First-principles data

BaRh2Ge2 in I4/mmm, (001) surface, ending in half a plane of Ba over Ge; r²SCAN; average surface stress (f$_{xx}$ + f$_{yy}$)/2 (positive in tension): 0.7 N/m
Mg3CdTe4 in P-43m, (110) surface, ending in MgCdTe2 over Mg2Te2, from the bulk band edges; r2SCAN+rVV10; valence band maximum below the vacuum level: 6.07 eV